Compound, Symmetry, Functional, Density ρ [g/cm^3], Signed distance to the hull of all other phases (positive above) [meV/atom], Energy of cohesion [eV per atom], Density of states at the Fermi level [per eV per atom]
Li3Ni2RhO6, No. 12, r²SCAN, 5.34, 10, 4.55, 0.22